First-principles data

compound, space group, case, theory, result
cubic ErCu₄Cd, F4̄3m, -, r2SCAN meta-GGA, g(E_F) 0.44 per eV per atom
orthorhombic FeTaSe₃, Cmc2₁, -, r²SCAN+rVV10, cell volume per atom 21.7 Å^3/atom
orthorhombic SrYGe₃, Cmcm, -, r2SCAN meta-GGA, imaginary part of the dielectric constant due to interband transitions at 0.5 eV 25; imaginary part of the dielectric constant due to interband transitions at 0.75 eV 28; imaginary part of the dielectric constant due to interband transitions at 1 eV 28; imaginary part of the dielectric constant due to interband transitions at 1.25 eV 23; imaginary part of the dielectric constant due to interband transitions at 1.5 eV 21; imaginary part of the dielectric constant due to interband transitions at 2 eV 15
hexagonal Hf₃IrAl₃Ge₂, P6̄2m, -, r2SCAN meta-GGA, Hf 5d PDOS at E_F (states/eV/Hf atom) 1.08; Ir 5d PDOS at E_F (states/eV/Ir atom) 0.47; Al 3p PDOS at E_F (states/eV/Al atom) 0.21; Ge 4s PDOS at E_F (states/eV/Ge atom) 0.014; Ge 4p PDOS at E_F (states/eV/Ge atom) 0.11
GdMo16O44, P1, -, r²SCAN+U, opposite-spin valence band edge below the VBM 0.56 eV; E_CBM(opposite spin) − E_CBM 0.07 eV
orthorhombic FrEuZnTe₃, Cmcm, 151Eu Mössbauer effect, r²SCAN+rVV10, Eu Mössbauer isomer shift with respect to EuF₃ -5.6 mm/s; Eu Mössbauer quadrupole coupling constant e²qQ -0.69 mm/s; main component V_zz of the EFG tensor at Eu -0.55 ×10²¹ V/m²; EFG asymmetry parameter η at the Eu site 0.18
tetragonal Cs₂Pd₄U₆S₁₇, P4/mnc, -, r²SCAN shifted to the HSE06 gap, "refractive index perpendicular to the c axis at 589 nm 3.53; n (E ∥ c, λ = 589 nm) 3.32"
monoclinic MgSiSe₃, P2₁/c, -, r²SCAN+rVV10, m_h* (6° from c) 1.2 mₑ; effective mass of holes in the b direction 1.2 mₑ; effective mass of holes at 6° to the bc-plane normal 4.1 mₑ